At the MGGAC level, ScAgCuIn in F-43m shows a theoretical band-gap energy of 0.00 eV. At the r2SCAN meta-GGA level, the (110) surface of HfTaW2Si2 in Fmm2 (8.7 Å film) shows a DOS near E_F (about ±0.2 eV) of 0.731 states/eV per atom. According to r2SCAN+D3(BJ), As substituting for N (AsN) in pyrite-type GeN₂ in Pa-3, cubic (on 1 of 16 sublattice sites) (remark: doubtful: it includes the strain energy of another functional's geometry) has a ΔE_sub of 4.59 eV. At the SOGGA11 level, Se substituting for S (site 2 of 3) in Cu3SbS4 in Pmn21 (1 in 16) shows a DOS near E_F (about ±0.4 eV) of 0.282 states/eV per atom. According to r2SCAN meta-GGA, Ca₃Mg₆Sb₂PAs₃ in P31m, trigonal has an average electron effective mass of 0.37 mₑ. According to r2SCAN+rVV10, a neutral Ca-on-W antisite (CaW) in CaW₂B₆ in Immm, orthorhombic (27-atom simulation cell, with respect to the elemental phases) (remark: doubtful: it includes the strain energy of another functional's geometry) has a formation enthalpy of 3.79 eV. At the DFT-LDA level, Sb2TeSe4 in C2/m shows a volume per atom of 29.5 A^3/atom. At the PBEsol+D3(BJ) level, a (110) film of KNa2P (about 8 Å thick (on the ordered crystal's own axes), with Li for the outermost Na) shows an electron affinity (EA) of 2.93 eV. According to HSE06 hybrid DFT, Cd₂HgSeTe₂ (010) in Cm, monoclinic (9.0 Å slab) has a mean nearest-neighbour distance of 2.680 Å, a slab thickness d between the centres of the outermost atoms of 7.423 Å and a shortest interatomic distance of 2.594 Å. At the vdW-DF2 level, a neutral Pb-on-In antisite in a sheet of In2PbF4 (28-atom cell) (remark: doubtful) shows a cell spin magnetic moment of 0.333 Bohr magnetons and a largest on-site spin moment of 0.065 Bohr magnetons. According to DFT (PBEsol), Hf₂Pt₂InSb in I-42d, tetragonal has a heat of formation of -0.93 eV/atom. At the PET-OMat-S (machine-learned potential) level, KMgSbBr₂Cl₄ in C2, monoclinic shows a volume per atom of 32.6 A^3/atom. According to PET-OMAD-S (machine-learned potential), a neutral Ag-on-Ga antisite (site 1 of 3) in Sr3Ag2Ga7 in C2/m (36-atom cell, from the pure elements) has a formation enthalpy of 0.29 eV. According to AM05, Ni₂AuSn₄ in R-3m, rhombohedral has a DOS near E_F (about ±0.4 eV) of 0.382 states/eV per atom. At the HSE06 hybrid DFT level, Mn₃P in I-4, tetragonal shows a magnetic moment per atom of 2.27 μB per atom. According to HSE06 hybrid DFT, Fe2Al in P-3m1 has a theoretical band-gap energy of 0.00 eV.